DFT results

Ge2ZrTiO6 (space group Pmm2, No. 25) | GGA-PBE | ρ 4.675 g cm⁻³ | mean distance to the closest neighbouring atom 1.906 Å | lattice constant a 3.922 Å | lattice parameter b 5.683 Å | lattice parameter c 6.062 Å | mean distance between the Ge site and its first-shell neighbors 2.245 Å
Cs2AgBiF6 (space group Fm-3m, No. 225) | LDA | ρ 6.112 g cm⁻³ | mean distance to the closest neighbouring atom 2.436 Å | lattice constant a 9.114 Å | average distance from the Ag site to its 6 nearest neighbors 2.331 Å
BaHfSn2O7 (space group Imma, No. 74) | r²SCAN | ρ 7.519 g cm⁻³ | mean distance to the closest neighbouring atom 2.101 Å | lattice constant a 7.179 Å | lattice parameter b 7.530 Å | lattice parameter c 10.87 Å | average distance from the Sn site to its 6 nearest neighbors 2.072 Å
HfWO5 (space group Pmma, No. 51) | GGA-PBEsol | ρ 8.402 g cm⁻³ | mean distance to the closest neighbouring atom 1.915 Å | lattice constant a 7.364 Å | lattice parameter b 3.822 Å | lattice parameter c 6.211 Å | mean distance between the Hf site and its first-shell neighbors 2.124 Å
NbTa2O6 (space group P-3m1) | GGA-PBE | ρ 9.788 g cm⁻³ | mean distance to the closest neighbouring atom 2.101 Å | lattice constant a 3.626 Å | lattice parameter c 8.205 Å | average distance from the Ta site to its 8 nearest neighbors 2.159 Å
NbN (space group P-62m, No. 189) | GGA-PBE | ρ 7.738 g cm⁻³ | mean distance to the closest neighbouring atom 2.086 Å | lattice constant a 5.225 Å | lattice parameter c 2.911 Å | mean distance between the Nb site and its first-shell neighbors 2.146 Å; vs experiment: NbN (phase not stated): density = 8.26 g/cm³ (pycnometry)
InBC (space group P-6m2) | r²SCAN | ρ 6.191 g cm⁻³ | mean distance to the closest neighbouring atom 2.038 Å | lattice constant a 2.838 Å | lattice parameter c 5.294 Å | average distance from the In site to its 18 nearest neighbors 3.021 Å
hcp Cd (space group P63/mmc) | GGA-PBE | ρ 8.251 g cm⁻³ | lattice constant a 3.073 Å | average distance from the Cd site to its 12 nearest neighbors 3.180 Å; vs experiment: density = 8650 kg/m³ (hcp, 293 K), a = 2.98, c = 5.62 Å (hexagonal)
In2GaPSb2 (space group Imm2, No. 44) | GGA-PBEsol | ρ 5.417 g cm⁻³ | mean distance to the closest neighbouring atom 2.625 Å | lattice constant a 4.334 Å | lattice parameter b 4.368 Å | lattice parameter c 18.59 Å | average distance from the Ga site to its 4 nearest neighbors 2.564 Å
FePt (space group R-3m, No. 166), AFM, alternating (10-11) planes | GGA-PBEsol | ρ 15.57 g cm⁻³ | mean distance to the closest neighbouring atom 2.635 Å; vs experiment: FePt (tetraferroplatinum, P4/mmm): density = 15.07 g/cm³
AlInN2 (space group R-3m, No. 166) | GGA-PBE | ρ 6.578 g cm⁻³ | mean distance to the closest neighbouring atom 2.158 Å | lattice constant a 3.103 Å | lattice parameter c 15.42 Å | average distance from the Al site to its 6 nearest neighbors 2.106 Å
GaBNP (space group Pmm2, No. 25) | r2SCAN+rVV10 | ρ 3.182 g cm⁻³ | mean distance to the closest neighbouring atom 1.776 Å | lattice constant a 3.264 Å | lattice parameter b 7.076 Å | lattice parameter c 5.673 Å | mean distance between the Ga site and its first-shell neighbors 1.756 Å
Co2Au3 (space group R-3m) | GGA-PBE | ρ 15.18 g cm⁻³ | mean distance to the closest neighbouring atom 2.707 Å | lattice constant a 2.823 Å | lattice parameter c 33.71 Å | average distance from the Au site to its 12 nearest neighbors 2.822 Å
TiBr2 (space group Fm-3m, No. 225) | r²SCAN | ρ 4.606 g cm⁻³ | mean distance to the closest neighbouring atom 2.897 Å | lattice constant a 6.690 Å | average distance from the Br site to its 4 nearest neighbors 2.897 Å; vs experiment: TiBr2 (CdI2 type, P-3m1): density = 4.66 g/cm³ (X-ray diffraction)
Cd2HgF6 (space group C2/m, No. 12) | GGA-PBEsol | ρ 7.387 g cm⁻³ | mean distance to the closest neighbouring atom 2.340 Å | lattice constant a 6.672 Å | lattice parameter b 11.56 Å | lattice parameter c 6.672 Å | β (conventional cell) 109.5 deg
In2GaN2As (space group Imm2) | GGA-PBEsol | ρ 6.358 g cm⁻³ | mean distance to the closest neighbouring atom 2.163 Å | lattice constant a 3.515 Å | lattice parameter b 3.744 Å | lattice parameter c 15.97 Å | average distance from the N site to its 4 nearest neighbors 2.147 Å
AsScSeTe2 (space group R3m, No. 160) | PBE+D3(BJ) | ρ 5.903 g cm⁻³ | mean distance to the closest neighbouring atom 2.777 Å | lattice constant a 3.957 Å | lattice parameter c 28.26 Å | average distance from the Sc site to its 6 nearest neighbors 2.803 Å
ZnRh2O4 (space group Fd-3m), +2% biaxial strain in the (001) plane | GGA-PBE | ρ 6.846 g cm⁻³ | mean distance to the closest neighbouring atom 2.053 Å | minimum first-shell distance around Rh 2.063 Å | distance from Rh to its farthest first-shell neighbor 2.078 Å | (001) out-of-plane strain -2.290 %
1T-WS2 (space group P-3m1), at 1 GPa | rev-vdW-DF2 | ρ 7.843 g cm⁻³ | mean distance to the closest neighbouring atom 2.426 Å | minimum distance from W to any other atom 2.426 Å; vs experiment: WS2 (molybdenite, P63/mmc) at ambient pressure: density = 7.7325 g/cm³ (299 K, X-ray diffraction)
Ti3V3Tl2C2 (space group P-4m2, No. 115) | GGA-PBE | ρ 8.360 g cm⁻³ | mean distance to the closest neighbouring atom 2.244 Å | lattice constant a 4.178 Å | lattice parameter c 8.297 Å | average distance from the Ti site to its 2 nearest neighbors 2.096 Å
LiLaSb2O7 (space group I-4m2) | LDA | ρ 5.732 g cm⁻³ | mean distance to the closest neighbouring atom 2.022 Å | lattice constant a 3.874 Å | lattice parameter c 19.35 Å | average distance from the Sb site to its 5 nearest neighbors 1.973 Å
CSiO4 (space group P-3m1, No. 164) | GGA-PBE | ρ 2.040 g cm⁻³ | mean distance to the closest neighbouring atom 1.468 Å | lattice constant a 4.911 Å | lattice parameter c 8.113 Å | average distance from the C site to its 4 nearest neighbors 1.446 Å
Ge3N4 (space group I-43d) | GGA-PBEsol | ρ 5.692 g cm⁻³ | mean distance to the closest neighbouring atom 1.858 Å | lattice constant a 6.837 Å | minimum distance from Ge to any other atom 1.858 Å; vs experiment: Ge3N4 (hexagonal): density = 5.25 g/cm³ (powder, 298 K)
AuBiAsCl (space group R3m, No. 160) | GGA-PBEsol | ρ 8.574 g cm⁻³ | mean distance to the closest neighbouring atom 2.752 Å | lattice constant a 3.857 Å | lattice parameter c 23.28 Å | average distance from the Bi site to its 7 nearest neighbors 2.985 Å